DFT results

Task: estimate the rev-vdW-DF2 result for H loss from PH3* to give PH2* and H* on the Si-terminated (10-11) facet of hexagonal-phase MoSi2 (remark: this method missed its lab check).
Answer: activation barrier relative to the adsorbed reactant 0.46 eV and E_TS − E(gas-phase reactant) -0.55 eV

Q: What does RPBE//rev-vdW-DF2 give for the dissociation of adsorbed HCOOH to adsorbed HCOO and H on Ru(0001) with 2.5 preadsorbed acetylacetonate ligands per nm² (1.59 nm² cell, acac: acetylacetonate) (remark: the reactant is unbound in this method, so this means little; the top lies below the separated reactants or products)?
A: The activation barrier relative to the adsorbed reactant is -0.02 eV.

Task: estimate the RPBE//rev-vdW-DF2 result for the reaction SiH2Cl2* → SiH2Cl* + Cl* on Ni/Si-terminated NiSi(111) precovered with 0.6 iPr-dad per nm² (1.54 nm² cell, iPr-dad: 1,4-diisopropyl-1,4-diazabutadiene) (remark: the path may rise further; only an estimate, as no saddle converged; the reactant is unbound in this method, so this means little).
Answer: activation barrier relative to the adsorbed reactant 0.40 eV

Task: estimate the rev-vdW-DF2 result for Rh(acac)3* → Rh(acac)2* + acac* on Al-precovered Rh(111) (11.4 Al/nm²) (1.57 nm² cell, acac: acetylacetonate) (remark: this method missed its lab check on clean surfaces' barriers; the surface itself rearranges; the layer has a lower arrangement that the search missed; the barrier may be far too high, as the path may not begin at the reactant's lowest pose; the search may have missed a lower arrangement of the layer; the path may rise further; only an estimate, as no saddle converged; further bonds break past the saddle).
Answer: activation barrier relative to the adsorbed reactant 3.06 eV

Task: estimate the rev-vdW-DF2 result for Si2H6* → 2 SiH3* on F-precovered Mo(321) (10.8 F/nm²) (periodic surface cell of 1.11 square nanometres) (remark: this method missed its lab check on clean surfaces' barriers; an adsorbate has partly split; an adsorbed state may be short-lived; it may split as it lands; the layer rearranges into a higher form than its reference, and a lower one may exist; the barrier may be too low, as DFT didn't follow the whole path).
Answer: activation barrier relative to the adsorbed reactant 0.73 eV

Task: estimate the rev-vdW-DF2 result for the reaction Ni(CH3CH(CH3)NCHCHNC(CH3)CH3)(iPr-dad)* → Ni(iPr-dad)* + CH3CH(CH3)NCHCHNC(CH3)CH3* on Ni(111) (iPr-dad: 1,4-diisopropyl-1,4-diazabutadiene) (remark: this method missed its lab check; close to its periodic image, so may depend on the cell's size; the saddle has no imaginary mode on a rigid slab).
Answer: activation barrier relative to the adsorbed reactant 1.17 eV

Task: estimate the optB88-vdW//rev-vdW-DF2 result for Hf(N(CH3)2)4(NH3)(ads) → Hf(N(CH3)2)4(ads) + NH3(ads) on the Hf/N-terminated HfN(100) surface (remark: the same calculation in rev-vdW-DF2 missed its lab check).
Answer: activation barrier relative to the adsorbed reactant 0.38 eV

Q: What does rev-vdW-DF2 give for Al(C2H5)I2* → AlI2* + C2H5* on the Al/Cu-terminated θ-CuAl2(101) surface (remark: this method missed its lab check)?
A: The activation barrier relative to the adsorbed reactant is 0.64 eV and the E_TS − E(gas-phase reactant) is -1.20 eV.

Q: What does optB88-vdW//rev-vdW-DF2 give for loss of one H atom from adsorbed CH2CH(CH2)NH2 to the surface, forming CH2CH(CH2)NH* and H*, on Al-terminated NiAl(100) (remark: the same calculation in rev-vdW-DF2 missed its lab check)?
A: The activation barrier relative to the adsorbed reactant is 1.20 eV.

Q: What does RPBE//rev-vdW-DF2 give for the reaction AlH3(N(CH3)3)* → AlH3* + N(CH3)3* on Al/Sc-terminated Al3Sc(111) precovered with 2.5 (MeCp) per nm² (periodic surface cell of 2.03 square nanometres) (remark: the surface itself rearranges; the layer rearranges into a higher form than its reference, and a lower one may exist; it may split as it lands; may include a further rebuilding of the surface; the reactant is unbound in this method, so this means little)?
A: The activation barrier relative to the adsorbed reactant is 0.38 eV.

Task: estimate the optB88-vdW//rev-vdW-DF2 result for the dissociation of adsorbed CH2N into adsorbed CH2 and N on the Al/Ru-terminated RuAl(110) surface (remark: the same calculation in rev-vdW-DF2 missed its lab check).
Answer: activation barrier relative to the adsorbed reactant 1.72 eV

Task: estimate the optB88-vdW//rev-vdW-DF2 result for the reaction Si2H6* → SiH3SiH2* + H* on Si-terminated CoSi2(111) precovered with 9.9 Cl per nm² (1.12 nm² cell) (remark: the same calculation in rev-vdW-DF2 missed its lab check on clean surfaces' barriers; the surface itself rearranges; the layer has a lower arrangement that the search missed; the layer rearranges into a higher form than its reference, and a lower one may exist; may include a further rebuilding of the surface; a lower path may have been missed).
Answer: activation barrier relative to the adsorbed reactant 1.86 eV

Task: estimate the RPBE//rev-vdW-DF2 result for the formation of cyclo[CH2CHCHCHCHCH]* and H* from 1,3-cyclohexadiene adsorbed on Pt(111) (chd: 1,3-cyclohexadiene).
Answer: activation barrier relative to the adsorbed reactant 0.81 eV and E_TS − E(gas-phase reactant) 0.07 eV

Task: estimate the rev-vdW-DF2 result for the surface step SiH3CH3* → SiH2CH3* + H* on the Ni termination of δ-Ni2Si(100) (cell axes b < a < c) covered beforehand with 7.6 CH3 per nm² (periodic surface cell of 1.05 square nanometres) (remark: this method missed its lab check on clean surfaces' barriers; the layer rearranges into a higher form than its reference, and a lower one may exist; the search may have missed a lower arrangement of the layer; getting through the layer probably has a higher barrier).
Answer: activation barrier relative to the adsorbed reactant 0.51 eV and E_TS − E(gas-phase reactant) 0.27 eV

Q: What does RPBE//rev-vdW-DF2 give for the reaction CCH2CCHCHCC* → CCHCHCC* + CH2C* on Ir(100) (remark: the barrier may be too low, as DFT didn't follow the whole path)?
A: The activation barrier relative to the adsorbed reactant is 1.10 eV.

Q: What does RPBE//rev-vdW-DF2 give for SiH2I2* dissociating to SiH2I* + I* on Co/Si-terminated CoSi(100) at 2.6 acac/nm² (1.56 nm² cell, acac: acetylacetonate) (remark: it may split as it lands; the reactant is unbound in this method, so this means little)?
A: The activation barrier relative to the adsorbed reactant is 0.25 eV.